interstitial N at the coincidence interface of tetragonal MoSi2(110) with N-terminated WC-type TaN(0001), Γ = 1/0.71 atoms/nm², 4:9 interface supercell, twisted by 0.1°, TaN lattice strained 2.8% and 2.5% / DFT-r2SCAN (remark: not checked against measurements; an idealized interface, with no sites tried inside the TaN) / segregation energy at the most stable site, relative to an interstitial site in bulk MoSi<sub>2</sub> (negative = favourable): -3.67 eV